Relaxed structures from a DFT study of these cases:
- a 2-atom Zn cluster on Mo(110)
- a single Zn adatom on Mo(110)
- a 3-atom Zn cluster on Mo(110)
- a 4-atom Zn cluster on Mo(110)
- a 5-atom Zn cluster on Mo(110)
- a 6-atom Zn cluster on Mo(110)

They can include metastable forms and reference structures, such as a clean host or a free molecule. Learned potentials proposed many of the starting structures, and made any amorphous part.

A slab (Mo96Zn4), relaxed in PBEsol with the first 48 atoms held:
100
Lattice="10.8412 -7.6659 0 7.2275 10.2212 0 0 0 25.0901" pbc="T T F"
Mo 7.227 -5.111 1.991
Mo 9.938 -5.111 1.991
Mo 3.614 -2.555 1.991
Mo 6.324 -2.555 1.991
Mo 9.034 -2.555 1.991
Mo 11.745 -2.555 1.991
Mo 0 0 1.991
Mo 2.71 0 1.991
Mo 5.42 0 1.991
Mo 8.13 0 1.991
Mo 10.841 0 1.991
Mo 13.552 0 1.991
Mo 1.807 2.555 1.991
Mo 4.517 2.555 1.991
Mo 7.227 2.555 1.991
Mo 9.937 2.555 1.991
Mo 12.649 2.555 1.991
Mo 15.359 2.555 1.991
Mo 3.614 5.111 1.991
Mo 6.324 5.111 1.991
Mo 9.035 5.111 1.991
Mo 11.745 5.111 1.991
Mo 5.42 7.666 1.991
Mo 8.13 7.666 1.991
Mo 9.034 -6.388 4.205
Mo 5.42 -3.833 4.205
Mo 8.13 -3.833 4.205
Mo 10.841 -3.833 4.205
Mo 1.807 -1.277 4.205
Mo 4.517 -1.277 4.205
Mo 7.227 -1.278 4.205
Mo 9.938 -1.278 4.205
Mo 12.649 -1.277 4.205
Mo 0.903 1.277 4.205
Mo 3.614 1.277 4.205
Mo 6.324 1.277 4.205
Mo 9.034 1.277 4.205
Mo 11.745 1.277 4.205
Mo 14.455 1.277 4.205
Mo 2.71 3.833 4.205
Mo 5.42 3.833 4.205
Mo 8.13 3.833 4.205
Mo 10.841 3.833 4.205
Mo 13.552 3.833 4.205
Mo 4.517 6.388 4.205
Mo 7.227 6.388 4.205
Mo 9.938 6.388 4.205
Mo 6.324 8.944 4.205
Mo 9.938 -5.111 6.419
Mo 6.326 -2.557 6.427
Mo 9.038 -2.556 6.424
Mo 11.748 -2.551 6.421
Mo 3.618 -2.546 6.404
Mo 2.708 0.002 6.42
Mo 5.413 -0.007 6.404
Mo 8.127 -0.013 6.408
Mo 10.839 0.002 6.431
Mo 13.546 0.004 6.43
Mo 7.224 2.547 6.408
Mo 9.948 2.548 6.419
Mo 1.808 2.559 6.418
Mo 4.513 2.562 6.423
Mo 12.645 2.557 6.431
Mo 15.356 2.55 6.421
Mo 3.622 5.109 6.429
Mo 6.319 5.114 6.42
Mo 9.041 5.117 6.408
Mo 11.756 5.119 6.408
Mo 14.457 5.107 6.424
Mo 5.425 7.658 6.429
Mo 8.123 7.667 6.423
Mo 7.224 10.219 6.418
Mo 5.434 -3.833 8.542
Mo 8.136 -3.837 8.545
Mo 10.843 -3.833 8.538
Mo 4.516 -1.277 8.525
Mo 7.232 -1.29 8.542
Mo 12.646 -1.271 8.546
Mo 0.904 1.278 8.538
Mo 6.276 1.253 8.533
Mo 14.448 1.278 8.546
Mo 2.714 3.831 8.544
Mo 8.117 3.843 8.497
Mo 16.262 3.831 8.538
Mo 4.535 6.376 8.545
Mo 9.945 6.441 8.533
Mo 6.327 8.941 8.544
Mo 1.794 -1.263 8.553
Mo 9.953 -1.291 8.551
Mo 8.998 1.23 8.581
Mo 3.596 1.285 8.553
Mo 11.747 1.277 8.604
Mo 5.421 3.816 8.599
Mo 13.57 3.823 8.551
Mo 10.874 3.884 8.581
Mo 7.244 6.394 8.599
Zn 10.174 2.389 10.621
Zn 7.373 2.456 10.59
Zn 9.177 5.007 10.589
Zn 8.791 3.367 12.481

A slab (Mo96Zn5), relaxed in r2SCAN+rVV10 with the first 48 atoms held:
101
Lattice="10.8887 -7.6995 0 7.2591 10.266 0 0 0 25.2" pbc="T T F"
Mo 7.259 -5.133 2
Mo 9.981 -5.133 2
Mo 3.63 -2.566 2
Mo 6.352 -2.566 2
Mo 9.074 -2.566 2
Mo 11.796 -2.566 2
Mo 0 0 2
Mo 2.722 0 2
Mo 5.444 0 2
Mo 8.166 0 2
Mo 10.889 0 2
Mo 13.611 0 2
Mo 1.815 2.566 2
Mo 4.537 2.566 2
Mo 7.259 2.566 2
Mo 9.981 2.566 2
Mo 12.704 2.566 2
Mo 15.426 2.566 2
Mo 3.63 5.133 2
Mo 6.352 5.133 2
Mo 9.074 5.133 2
Mo 11.796 5.133 2
Mo 5.444 7.7 2
Mo 8.166 7.7 2
Mo 9.074 -6.416 4.223
Mo 5.444 -3.85 4.223
Mo 8.166 -3.85 4.223
Mo 10.889 -3.85 4.223
Mo 1.815 -1.283 4.223
Mo 4.537 -1.283 4.223
Mo 7.259 -1.283 4.223
Mo 9.981 -1.283 4.223
Mo 12.704 -1.283 4.223
Mo 0.907 1.283 4.223
Mo 3.63 1.283 4.223
Mo 6.352 1.283 4.223
Mo 9.074 1.283 4.223
Mo 11.796 1.283 4.223
Mo 14.518 1.283 4.223
Mo 2.722 3.85 4.223
Mo 5.444 3.85 4.223
Mo 8.166 3.85 4.223
Mo 10.889 3.85 4.223
Mo 13.611 3.85 4.223
Mo 4.537 6.416 4.223
Mo 7.259 6.416 4.223
Mo 9.981 6.416 4.223
Mo 6.352 8.983 4.223
Mo 9.973 -5.143 6.441
Mo 9.068 -2.575 6.443
Mo 11.805 -2.575 6.435
Mo 10.886 0.003 6.441
Mo 13.618 0.011 6.448
Mo 12.701 2.573 6.445
Mo 15.431 2.574 6.433
Mo 3.638 5.126 6.444
Mo 14.508 5.129 6.435
Mo 5.456 7.707 6.44
Mo 8.172 7.693 6.45
Mo 12.694 -5.14 6.451
Mo 3.633 -2.564 6.451
Mo 6.348 -2.559 6.456
Mo 0.009 -0.004 6.452
Mo 2.73 -0.001 6.453
Mo 5.454 0.004 6.456
Mo 8.161 0.007 6.452
Mo 4.534 2.57 6.467
Mo 7.255 2.568 6.475
Mo 9.982 2.56 6.474
Mo 6.346 5.133 6.465
Mo 9.067 5.126 6.452
Mo 11.788 5.134 6.45
Mo 12.702 -1.283 8.542
Mo 8.115 -3.869 8.6
Mo 10.828 -3.938 8.619
Mo 13.548 -3.921 8.639
Mo 4.539 -1.283 8.587
Mo 7.254 -1.299 8.636
Mo 9.974 -1.277 8.571
Mo 15.477 -1.204 8.637
Mo 0.928 1.247 8.594
Mo 3.637 1.268 8.598
Mo 6.368 1.286 8.59
Mo 14.554 1.342 8.584
Mo 8.156 3.848 8.591
Mo 16.336 3.841 8.568
Mo 10.882 3.864 8.605
Mo 13.597 3.868 8.578
Mo 7.278 6.41 8.595
Mo 9.98 6.419 8.585
Mo 12.689 6.423 8.598
Mo 6.379 8.975 8.587
Mo 9.081 8.971 8.593
Mo 9.11 1.288 8.657
Mo 11.846 1.354 8.665
Mo 5.387 3.887 8.67
Zn 9.236 -2.617 10.619
Zn 11.865 -2.634 10.637
Zn 14.484 -2.533 10.611
Zn 10.929 -0.088 10.64
Zn 13.604 -0.001 10.609

A slab (Mo96Zn5), relaxed in r2SCAN+rVV10 with the first 48 atoms held:
101
Lattice="10.8887 -7.6995 0 7.2591 10.266 0 0 0 25.2" pbc="T T F"
Mo 7.259 -5.133 2
Mo 9.981 -5.133 2
Mo 3.63 -2.566 2
Mo 6.352 -2.566 2
Mo 9.074 -2.566 2
Mo 11.796 -2.566 2
Mo 0 0 2
Mo 2.722 0 2
Mo 5.444 0 2
Mo 8.166 0 2
Mo 10.889 0 2
Mo 13.611 0 2
Mo 1.815 2.566 2
Mo 4.537 2.566 2
Mo 7.259 2.566 2
Mo 9.981 2.566 2
Mo 12.704 2.566 2
Mo 15.426 2.566 2
Mo 3.63 5.133 2
Mo 6.352 5.133 2
Mo 9.074 5.133 2
Mo 11.796 5.133 2
Mo 5.444 7.7 2
Mo 8.166 7.7 2
Mo 9.074 -6.416 4.223
Mo 5.444 -3.85 4.223
Mo 8.166 -3.85 4.223
Mo 10.889 -3.85 4.223
Mo 1.815 -1.283 4.223
Mo 4.537 -1.283 4.223
Mo 7.259 -1.283 4.223
Mo 9.981 -1.283 4.223
Mo 12.704 -1.283 4.223
Mo 0.907 1.283 4.223
Mo 3.63 1.283 4.223
Mo 6.352 1.283 4.223
Mo 9.074 1.283 4.223
Mo 11.796 1.283 4.223
Mo 14.518 1.283 4.223
Mo 2.722 3.85 4.223
Mo 5.444 3.85 4.223
Mo 8.166 3.85 4.223
Mo 10.889 3.85 4.223
Mo 13.611 3.85 4.223
Mo 4.537 6.416 4.223
Mo 7.259 6.416 4.223
Mo 9.981 6.416 4.223
Mo 6.352 8.983 4.223
Mo 7.257 -5.131 6.427
Mo 9.979 -5.143 6.447
Mo 3.629 -2.566 6.449
Mo 9.069 -2.577 6.447
Mo 11.799 -2.577 6.433
Mo 10.885 0.003 6.428
Mo 13.621 0.001 6.433
Mo 12.712 2.574 6.447
Mo 15.434 2.572 6.447
Mo 3.639 5.127 6.444
Mo 12.702 -5.131 6.468
Mo 6.348 -2.561 6.456
Mo 0.008 -0.006 6.454
Mo 2.726 0.004 6.452
Mo 5.449 0.002 6.458
Mo 8.159 0.006 6.453
Mo 16.331 0 6.468
Mo 4.533 2.572 6.459
Mo 7.261 2.565 6.459
Mo 9.973 2.571 6.453
Mo 6.345 5.135 6.46
Mo 9.074 5.128 6.458
Mo 11.79 5.134 6.456
Mo 8.165 7.694 6.452
Mo 12.716 -1.292 8.539
Mo 9.087 -6.425 8.582
Mo 8.124 -3.881 8.588
Mo 10.859 -3.921 8.641
Mo 5.423 -3.834 8.61
Mo 1.82 -1.287 8.595
Mo 4.536 -1.289 8.587
Mo 7.253 -1.291 8.646
Mo 9.956 -1.263 8.574
Mo 0.931 1.255 8.606
Mo 3.622 1.286 8.592
Mo 6.366 1.269 8.591
Mo 9.051 1.3 8.637
Mo 11.769 1.301 8.574
Mo 14.575 1.335 8.642
Mo 2.711 3.83 8.645
Mo 8.185 3.841 8.591
Mo 5.415 3.871 8.589
Mo 10.894 3.858 8.646
Mo 13.626 3.9 8.588
Mo 4.552 6.433 8.645
Mo 7.254 6.423 8.592
Mo 9.987 6.42 8.587
Mo 6.386 8.969 8.606
Zn 9.225 -2.616 10.611
Zn 11.872 -2.536 10.621
Zn 13.608 -0.082 10.621
Zn 10.937 -0.033 10.645
Zn 12.801 2.44 10.612

A slab (Mo96Zn5), relaxed in r2SCAN+rVV10 with the first 48 atoms held:
101
Lattice="10.8887 -7.6995 0 7.2591 10.266 0 0 0 25.2" pbc="T T F"
Mo 7.259 -5.133 2
Mo 9.981 -5.133 2
Mo 3.63 -2.566 2
Mo 6.352 -2.566 2
Mo 9.074 -2.566 2
Mo 11.796 -2.566 2
Mo 0 0 2
Mo 2.722 0 2
Mo 5.444 0 2
Mo 8.166 0 2
Mo 10.889 0 2
Mo 13.611 0 2
Mo 1.815 2.566 2
Mo 4.537 2.566 2
Mo 7.259 2.566 2
Mo 9.981 2.566 2
Mo 12.704 2.566 2
Mo 15.426 2.566 2
Mo 3.63 5.133 2
Mo 6.352 5.133 2
Mo 9.074 5.133 2
Mo 11.796 5.133 2
Mo 5.444 7.7 2
Mo 8.166 7.7 2
Mo 9.074 -6.416 4.223
Mo 5.444 -3.85 4.223
Mo 8.166 -3.85 4.223
Mo 10.889 -3.85 4.223
Mo 1.815 -1.283 4.223
Mo 4.537 -1.283 4.223
Mo 7.259 -1.283 4.223
Mo 9.981 -1.283 4.223
Mo 12.704 -1.283 4.223
Mo 0.907 1.283 4.223
Mo 3.63 1.283 4.223
Mo 6.352 1.283 4.223
Mo 9.074 1.283 4.223
Mo 11.796 1.283 4.223
Mo 14.518 1.283 4.223
Mo 2.722 3.85 4.223
Mo 5.444 3.85 4.223
Mo 8.166 3.85 4.223
Mo 10.889 3.85 4.223
Mo 13.611 3.85 4.223
Mo 4.537 6.416 4.223
Mo 7.259 6.416 4.223
Mo 9.981 6.416 4.223
Mo 6.352 8.983 4.223
Mo 6.342 -2.58 6.421
Mo 9.077 -2.581 6.435
Mo 5.43 -0.002 6.435
Mo 8.16 -0.009 6.438
Mo 9.988 2.576 6.438
Mo 12.718 2.569 6.435
Mo 9.071 5.147 6.435
Mo 11.806 5.147 6.421
Mo 7.266 -5.138 6.452
Mo 9.988 -5.133 6.451
Mo 3.623 -2.562 6.452
Mo 11.791 -2.557 6.47
Mo 0 0 6.452
Mo 2.719 0.006 6.451
Mo 10.897 -0.006 6.459
Mo 13.6 0.001 6.471
Mo 1.82 2.575 6.454
Mo 4.548 2.566 6.471
Mo 7.251 2.572 6.458
Mo 15.428 2.561 6.451
Mo 3.63 5.133 6.481
Mo 6.356 5.123 6.471
Mo 5.439 7.691 6.454
Mo 8.16 7.7 6.451
Mo 7.205 -1.36 8.524
Mo 9.074 1.283 8.52
Mo 10.943 3.926 8.524
Mo 9.078 -6.419 8.589
Mo 8.182 -3.871 8.591
Mo 10.896 -3.853 8.596
Mo 5.444 -3.849 8.553
Mo 1.811 -1.28 8.589
Mo 4.511 -1.276 8.591
Mo 0.91 1.287 8.579
Mo 3.624 1.29 8.596
Mo 14.524 1.277 8.596
Mo 13.636 3.842 8.591
Mo 2.731 3.861 8.588
Mo 4.529 6.405 8.588
Mo 7.252 6.42 8.597
Mo 9.966 6.438 8.591
Mo 6.349 8.979 8.579
Mo 9.928 -1.335 8.672
Mo 12.646 -1.242 8.673
Mo 6.321 1.216 8.672
Mo 11.827 1.351 8.672
Mo 5.502 3.809 8.673
Mo 8.22 3.902 8.672
Zn 8.07 -0.136 10.605
Zn 10.077 2.703 10.605
Zn 10.741 0.105 10.695
Zn 7.407 2.462 10.695
Zn 9.074 1.283 12.352

A slab (Mo96Zn5), relaxed in RPBE with the first 48 atoms held:
101
Lattice="10.9981 -7.7769 0 7.3321 10.3691 0 0 0 25.4533" pbc="T T F"
Mo 7.332 -5.185 2.02
Mo 10.081 -5.185 2.02
Mo 3.667 -2.592 2.02
Mo 6.416 -2.592 2.02
Mo 9.165 -2.592 2.02
Mo 11.915 -2.592 2.02
Mo 0 0 2.02
Mo 2.749 0 2.02
Mo 5.499 0 2.02
Mo 8.248 0 2.02
Mo 10.998 0 2.02
Mo 13.748 0 2.02
Mo 1.833 2.592 2.02
Mo 4.583 2.592 2.02
Mo 7.332 2.592 2.02
Mo 10.081 2.592 2.02
Mo 12.832 2.592 2.02
Mo 15.581 2.592 2.02
Mo 3.667 5.185 2.02
Mo 6.416 5.185 2.02
Mo 9.165 5.185 2.02
Mo 11.915 5.185 2.02
Mo 5.499 7.777 2.02
Mo 8.248 7.777 2.02
Mo 9.165 -6.481 4.265
Mo 5.499 -3.889 4.265
Mo 8.248 -3.889 4.265
Mo 10.998 -3.889 4.265
Mo 1.833 -1.296 4.265
Mo 4.583 -1.296 4.265
Mo 7.332 -1.296 4.265
Mo 10.081 -1.296 4.265
Mo 12.832 -1.296 4.265
Mo 0.916 1.296 4.265
Mo 3.667 1.296 4.265
Mo 6.416 1.296 4.265
Mo 9.165 1.296 4.265
Mo 11.915 1.296 4.265
Mo 14.664 1.296 4.265
Mo 2.749 3.889 4.265
Mo 5.499 3.889 4.265
Mo 8.248 3.889 4.265
Mo 10.998 3.889 4.265
Mo 13.748 3.889 4.265
Mo 4.583 6.48 4.265
Mo 7.332 6.48 4.265
Mo 10.081 6.48 4.265
Mo 6.416 9.073 4.265
Mo 10.073 -5.193 6.506
Mo 12.821 -5.188 6.52
Mo 3.669 -2.589 6.515
Mo 6.412 -2.585 6.52
Mo 9.16 -2.599 6.508
Mo 11.924 -2.6 6.502
Mo 0.008 -0.002 6.519
Mo 2.758 0.001 6.52
Mo 5.509 0.004 6.521
Mo 8.243 0.007 6.518
Mo 10.996 0.001 6.51
Mo 13.755 0.008 6.513
Mo 4.58 2.594 6.53
Mo 7.329 2.592 6.537
Mo 10.083 2.586 6.538
Mo 12.83 2.597 6.51
Mo 15.587 2.6 6.498
Mo 3.674 5.178 6.513
Mo 6.412 5.185 6.527
Mo 9.158 5.177 6.516
Mo 11.906 5.185 6.515
Mo 14.653 5.18 6.499
Mo 5.509 7.783 6.506
Mo 8.254 7.771 6.516
Mo 12.83 -1.294 8.638
Mo 16.499 3.883 8.646
Mo 10.946 -3.961 8.698
Mo 8.202 -3.906 8.674
Mo 13.695 -3.949 8.72
Mo 4.583 -1.299 8.665
Mo 7.323 -1.312 8.71
Mo 10.071 -1.295 8.658
Mo 15.627 -1.224 8.715
Mo 0.933 1.269 8.671
Mo 3.674 1.282 8.672
Mo 6.429 1.298 8.669
Mo 9.195 1.303 8.729
Mo 14.695 1.346 8.66
Mo 11.96 1.354 8.74
Mo 5.463 3.914 8.741
Mo 8.241 3.889 8.67
Mo 10.99 3.899 8.679
Mo 13.735 3.902 8.654
Mo 7.351 6.476 8.671
Mo 10.081 6.483 8.664
Mo 12.815 6.486 8.673
Mo 6.438 9.067 8.663
Mo 9.172 9.064 8.67
Zn 9.307 -2.66 10.776
Zn 12.049 -2.727 10.806
Zn 10.987 -0.053 10.8
Zn 13.792 -0.009 10.769
Zn 3.771 5.128 10.784

A slab (Mo96Zn5), relaxed in PBEsol with the first 48 atoms held:
101
Lattice="10.8412 -7.6659 0 7.2275 10.2212 0 0 0 25.0901" pbc="T T F"
Mo 7.227 -5.111 1.991
Mo 9.938 -5.111 1.991
Mo 3.614 -2.555 1.991
Mo 6.324 -2.555 1.991
Mo 9.034 -2.555 1.991
Mo 11.745 -2.555 1.991
Mo 0 0 1.991
Mo 2.71 0 1.991
Mo 5.42 0 1.991
Mo 8.13 0 1.991
Mo 10.841 0 1.991
Mo 13.552 0 1.991
Mo 1.807 2.555 1.991
Mo 4.517 2.555 1.991
Mo 7.227 2.555 1.991
Mo 9.937 2.555 1.991
Mo 12.649 2.555 1.991
Mo 15.359 2.555 1.991
Mo 3.614 5.111 1.991
Mo 6.324 5.111 1.991
Mo 9.035 5.111 1.991
Mo 11.745 5.111 1.991
Mo 5.42 7.666 1.991
Mo 8.13 7.666 1.991
Mo 9.034 -6.388 4.205
Mo 5.42 -3.833 4.205
Mo 8.13 -3.833 4.205
Mo 10.841 -3.833 4.205
Mo 1.807 -1.277 4.205
Mo 4.517 -1.277 4.205
Mo 7.227 -1.278 4.205
Mo 9.938 -1.278 4.205
Mo 12.649 -1.277 4.205
Mo 0.903 1.277 4.205
Mo 3.614 1.277 4.205
Mo 6.324 1.277 4.205
Mo 9.034 1.277 4.205
Mo 11.745 1.277 4.205
Mo 14.455 1.277 4.205
Mo 2.71 3.833 4.205
Mo 5.42 3.833 4.205
Mo 8.13 3.833 4.205
Mo 10.841 3.833 4.205
Mo 13.552 3.833 4.205
Mo 4.517 6.388 4.205
Mo 7.227 6.388 4.205
Mo 9.938 6.388 4.205
Mo 6.324 8.944 4.205
Mo 9.929 -5.12 6.409
Mo 12.639 -5.116 6.421
Mo 3.617 -2.553 6.418
Mo 9.029 -2.563 6.41
Mo 11.752 -2.565 6.403
Mo 6.321 -2.547 6.424
Mo 0.009 -0.003 6.421
Mo 2.719 0.001 6.421
Mo 5.431 0.004 6.424
Mo 8.126 0.008 6.423
Mo 10.841 0.003 6.411
Mo 13.561 0.011 6.414
Mo 9.938 2.549 6.442
Mo 4.515 2.559 6.435
Mo 7.224 2.556 6.441
Mo 12.646 2.561 6.413
Mo 15.365 2.564 6.401
Mo 3.622 5.104 6.417
Mo 6.319 5.11 6.433
Mo 9.028 5.103 6.42
Mo 11.737 5.111 6.418
Mo 14.444 5.106 6.403
Mo 5.432 7.672 6.407
Mo 8.135 7.659 6.418
Mo 4.519 -1.279 8.542
Mo 9.928 -1.272 8.526
Mo 12.648 -1.28 8.497
Mo 0.921 1.247 8.549
Mo 6.337 1.278 8.546
Mo 14.488 1.332 8.536
Mo 8.123 3.834 8.547
Mo 13.539 3.85 8.534
Mo 16.264 3.825 8.526
Mo 9.937 6.39 8.539
Mo 6.348 8.936 8.54
Mo 9.042 8.935 8.545
Mo 8.082 -3.852 8.551
Mo 10.786 -3.915 8.57
Mo 13.496 -3.9 8.597
Mo 7.223 -1.293 8.592
Mo 15.409 -1.204 8.593
Mo 3.62 1.264 8.553
Mo 9.067 1.283 8.61
Mo 11.791 1.342 8.617
Mo 10.834 3.844 8.559
Mo 5.371 3.866 8.621
Mo 7.245 6.384 8.551
Mo 12.633 6.395 8.552
Zn 9.197 -2.617 10.578
Zn 11.829 -2.635 10.602
Zn 14.45 -2.539 10.581
Zn 10.873 -0.087 10.603
Zn 13.552 -0.004 10.57

A slab (Mo96Zn5), relaxed in RPBE with the first 48 atoms held:
101
Lattice="10.9981 -7.7769 0 7.3321 10.3691 0 0 0 25.4533" pbc="T T F"
Mo 7.332 -5.185 2.02
Mo 10.081 -5.185 2.02
Mo 3.667 -2.592 2.02
Mo 6.416 -2.592 2.02
Mo 9.165 -2.592 2.02
Mo 11.915 -2.592 2.02
Mo 0 0 2.02
Mo 2.749 0 2.02
Mo 5.499 0 2.02
Mo 8.248 0 2.02
Mo 10.998 0 2.02
Mo 13.748 0 2.02
Mo 1.833 2.592 2.02
Mo 4.583 2.592 2.02
Mo 7.332 2.592 2.02
Mo 10.081 2.592 2.02
Mo 12.832 2.592 2.02
Mo 15.581 2.592 2.02
Mo 3.667 5.185 2.02
Mo 6.416 5.185 2.02
Mo 9.165 5.185 2.02
Mo 11.915 5.185 2.02
Mo 5.499 7.777 2.02
Mo 8.248 7.777 2.02
Mo 9.165 -6.481 4.265
Mo 5.499 -3.889 4.265
Mo 8.248 -3.889 4.265
Mo 10.998 -3.889 4.265
Mo 1.833 -1.296 4.265
Mo 4.583 -1.296 4.265
Mo 7.332 -1.296 4.265
Mo 10.081 -1.296 4.265
Mo 12.832 -1.296 4.265
Mo 0.916 1.296 4.265
Mo 3.667 1.296 4.265
Mo 6.416 1.296 4.265
Mo 9.165 1.296 4.265
Mo 11.915 1.296 4.265
Mo 14.664 1.296 4.265
Mo 2.749 3.889 4.265
Mo 5.499 3.889 4.265
Mo 8.248 3.889 4.265
Mo 10.998 3.889 4.265
Mo 13.748 3.889 4.265
Mo 4.583 6.48 4.265
Mo 7.332 6.48 4.265
Mo 10.081 6.48 4.265
Mo 6.416 9.073 4.265
Mo 7.339 -5.189 6.517
Mo 10.089 -5.184 6.517
Mo 3.659 -2.587 6.517
Mo 6.405 -2.607 6.486
Mo 9.167 -2.605 6.499
Mo 11.908 -2.58 6.536
Mo 0 0 6.518
Mo 2.748 0.007 6.517
Mo 5.486 -0.003 6.499
Mo 8.242 -0.01 6.504
Mo 11.001 -0.002 6.526
Mo 13.734 0.002 6.536
Mo 1.839 2.601 6.519
Mo 4.596 2.59 6.536
Mo 7.329 2.594 6.526
Mo 10.089 2.602 6.504
Mo 12.845 2.595 6.498
Mo 15.582 2.585 6.517
Mo 3.666 5.184 6.545
Mo 6.423 5.172 6.536
Mo 9.163 5.198 6.499
Mo 11.925 5.199 6.486
Mo 5.493 7.768 6.519
Mo 8.242 7.776 6.517
Mo 5.499 -3.889 8.63
Mo 7.289 -1.357 8.61
Mo 9.166 1.296 8.622
Mo 11.041 3.949 8.609
Mo 9.167 -6.482 8.668
Mo 8.263 -3.904 8.667
Mo 11.005 -3.891 8.675
Mo 1.831 -1.295 8.669
Mo 4.562 -1.288 8.668
Mo 10.034 -1.337 8.75
Mo 12.775 -1.257 8.748
Mo 6.393 1.237 8.75
Mo 0.918 1.299 8.658
Mo 3.661 1.301 8.675
Mo 14.669 1.291 8.675
Mo 11.937 1.354 8.749
Mo 5.555 3.849 8.748
Mo 2.756 3.899 8.662
Mo 13.767 3.88 8.667
Mo 4.575 6.471 8.662
Mo 7.326 6.484 8.675
Mo 10.067 6.496 8.668
Mo 6.414 9.07 8.658
Mo 8.296 3.928 8.751
Zn 8.145 -0.15 10.771
Zn 10.19 2.742 10.771
Zn 10.953 0.032 10.864
Zn 7.383 2.557 10.865
Zn 9.17 1.298 12.657

A slab (Mo96Zn5), relaxed in PBEsol with the first 48 atoms held:
101
Lattice="10.8412 -7.6659 0 7.2275 10.2212 0 0 0 25.0901" pbc="T T F"
Mo 7.227 -5.111 1.991
Mo 9.938 -5.111 1.991
Mo 3.614 -2.555 1.991
Mo 6.324 -2.555 1.991
Mo 9.034 -2.555 1.991
Mo 11.745 -2.555 1.991
Mo 0 0 1.991
Mo 2.71 0 1.991
Mo 5.42 0 1.991
Mo 8.13 0 1.991
Mo 10.841 0 1.991
Mo 13.552 0 1.991
Mo 1.807 2.555 1.991
Mo 4.517 2.555 1.991
Mo 7.227 2.555 1.991
Mo 9.937 2.555 1.991
Mo 12.649 2.555 1.991
Mo 15.359 2.555 1.991
Mo 3.614 5.111 1.991
Mo 6.324 5.111 1.991
Mo 9.035 5.111 1.991
Mo 11.745 5.111 1.991
Mo 5.42 7.666 1.991
Mo 8.13 7.666 1.991
Mo 9.034 -6.388 4.205
Mo 5.42 -3.833 4.205
Mo 8.13 -3.833 4.205
Mo 10.841 -3.833 4.205
Mo 1.807 -1.277 4.205
Mo 4.517 -1.277 4.205
Mo 7.227 -1.278 4.205
Mo 9.938 -1.278 4.205
Mo 12.649 -1.277 4.205
Mo 0.903 1.277 4.205
Mo 3.614 1.277 4.205
Mo 6.324 1.277 4.205
Mo 9.034 1.277 4.205
Mo 11.745 1.277 4.205
Mo 14.455 1.277 4.205
Mo 2.71 3.833 4.205
Mo 5.42 3.833 4.205
Mo 8.13 3.833 4.205
Mo 10.841 3.833 4.205
Mo 13.552 3.833 4.205
Mo 4.517 6.388 4.205
Mo 7.227 6.388 4.205
Mo 9.938 6.388 4.205
Mo 6.324 8.944 4.205
Mo 7.234 -5.115 6.421
Mo 9.946 -5.11 6.42
Mo 3.607 -2.55 6.421
Mo 6.314 -2.57 6.388
Mo 9.038 -2.567 6.404
Mo 11.742 -2.544 6.439
Mo 0 0 6.42
Mo 2.709 0.008 6.42
Mo 5.408 0 6.404
Mo 8.124 -0.01 6.405
Mo 10.845 -0.003 6.432
Mo 13.54 -0.001 6.44
Mo 15.36 2.548 6.42
Mo 1.813 2.564 6.422
Mo 4.529 2.556 6.439
Mo 7.223 2.558 6.432
Mo 9.945 2.566 6.405
Mo 12.661 2.556 6.404
Mo 3.614 5.111 6.447
Mo 6.327 5.099 6.44
Mo 9.03 5.123 6.404
Mo 11.755 5.125 6.388
Mo 5.415 7.657 6.422
Mo 8.123 7.665 6.42
Mo 9.038 -6.391 8.545
Mo 8.145 -3.855 8.545
Mo 5.42 -3.833 8.51
Mo 7.175 -1.352 8.483
Mo 1.803 -1.275 8.545
Mo 4.491 -1.272 8.545
Mo 0.906 1.281 8.534
Mo 9.034 1.278 8.482
Mo 2.717 3.843 8.54
Mo 13.577 3.827 8.545
Mo 10.894 3.907 8.483
Mo 4.51 6.378 8.54
Mo 9.924 6.41 8.545
Mo 6.322 8.94 8.534
Mo 10.847 -3.838 8.554
Mo 9.887 -1.329 8.623
Mo 12.591 -1.237 8.626
Mo 6.292 1.213 8.623
Mo 3.607 1.281 8.554
Mo 11.776 1.342 8.623
Mo 14.462 1.274 8.554
Mo 5.478 3.793 8.627
Mo 8.181 3.884 8.623
Mo 7.221 6.393 8.554
Zn 8.033 -0.139 10.563
Zn 10.036 2.694 10.563
Zn 10.714 0.09 10.654
Zn 7.356 2.465 10.654
Zn 9.035 1.278 12.323
